Calculated properties

compound & case & theory & remark & s-electron gain inside the atomic sphere vs. the same atom with no defect \\
\hline
amorphous InGaZnO4 generated with a cooling rate of 270 K/ps & Ga atom (with a share of the trapped electrons; neighbours O at 1.89, 1.89 and 1.95 Å; nearest metal Zn at 2.53 Å; 1.45 Å from the defect) at an O vacancy (charge 0; the missing O was bonded to 1 In, 1 Ga and 2 Zn; nearest metals Ga at 1.5 Å, Zn at 1.8 Å, In at 2.3 Å, Zn at 2.6 Å and Ga at 3.4 Å) & r²SCAN & a learned potential made the glass; the structure isn't a minimum in HSE06; includes a lasting rearrangement of the glass & 0.11 \\
amorphous oxide of In and Zn in the atomic ratio 1:1 & In atom (with a share of the trapped electrons; neighbours O at 2.15, 2.17, 2.28 and 2.40 Å; nearest metal In at 2.83 Å; 1.9 Å from the defect) at an O vacancy (charge 0; the missing O was bonded to 3 In; nearest metals In at 1.8 Å, In at 1.9 Å, In at 2.7 Å, Zn at 3.0 Å and Zn at 3.3 Å) & r²SCAN & a learned potential made the glass & 0.09 \\
amorphous In-Ga-Zn oxide (In:Ga:Zn = 2:1:1) & In atom (with a share of the trapped electrons; neighbours O at 2.11, 2.13 and 2.21 Å; nearest metal In at 2.93 Å; 2.74 Å from the defect) at interstitial H (charge -1; as a hydroxyl; nearest metals Ga at 2.5 Å, Ga at 2.6 Å, In at 2.7 Å, In at 2.7 Å and In at 2.8 Å) & r²SCAN & a learned potential made the glass; metals trap two of the electrons, and in HSE06 such forms are almost never as stable as charge +1; includes a lasting rearrangement of the glass & 0.13 \\